Calculated properties

Within HISS, ordered Pt3Si1.5Ge0.5 (space group C2/m) is found to have a calculated bandgap energy of 0.00 eV.
Within PBEsol, Cs2Be2BrCl5 (space group Cm) is found to have a mean electronic dielectric constant ε∞ of 2.737 and a directionally averaged long-wavelength refractive index of 1.654.
Within PBEsol, Ti3Mo (space group Cmmm) (remark: without LO-TO splitting) is found to have a top zone-centre optical mode of 262 cm^-1.
LaZnIn2 (space group P4/mmm) was studied in r²SCAN, where its density of electronic states g(E) within roughly 0.2 eV on either side of the Fermi level equals 0.384 states/eV per atom, its mean Fermi velocity ⟨vF⟩ equals 7.382 10⁵ m/s, its free-carrier plasma energy averaged over all directions equals 4.672 eV, its in-plane Drude plasma frequency equals 4.767 eV, its intraband plasma frequency ωp (E ∥ c) equals 4.475 eV and its ρ0λ averaged over transport directions equals 17.55 10⁻¹⁶ Ω m².
Within r²SCAN, VGeW (space group I4mm) is found to have a formation energy per atom of -0.02 eV atom⁻¹.
Within PET-MAD-S 1.6 (machine-learned potential), Sc2InAl2N5 (space group R-3m) is found to have an elastic stiffness coefficient c44 of 142.8 GPa, a ν_VRH of 0.221, a longitudinal sound velocity vl (polycrystalline) of 8.941 km s⁻¹, an aggregate shear-wave velocity VS of 5.353 km s⁻¹ and a Debye temperature from elastic constants of 810.1 K.
GaSc2Au (space group Fm-3m) was studied in HSE06 (remark: doubtful), where its mean Fermi velocity ⟨vF⟩ equals 5.388 10⁵ m/s.
Within r²SCAN+D3(BJ), CaZnTa2N2O4 (space group I-42m) is found to have a mh* (harmonic average over directions) of 0.412 m_e and an ω_max(Γ) of the simulation cell of 967.4 cm^-1.
BaSrBiSbO6 (space group R3) was studied in r²SCAN, where its wavenumber of the lowest-lying optical phonon at the Brillouin zone centre (negative if imaginary) equals 56.56 cm^-1.
MoMnAl (space group I4mm) was studied in LDA, where its V/N equals 12.9 Å3/atom.
Within PBEsol+DMFT, B2 CoGa (space group Pm-3m) (+6.75% shear strain between [001] and [110]) is found to have a maximum long-time d-shell magnetic moment in the paramagnetic phase of 0.200 μB, a largest instantaneous d-shell magnetic moment of 1.369 μB and a m*/m_band of 1.472.
SrPbS2 (space group R-3m) was studied in r²SCAN, where its a equals 4.255 Å, its c lattice constant equals 20.89 Å, its density equals 5.458 g/cc and its average nearest-neighbor distance equals 3.007 Å.